* Ti2CoSi [F-43m], +2% biaxial strain in the (001) plane, other dimensions held: DFT (LDA) net magnetization 0.74 μB per atom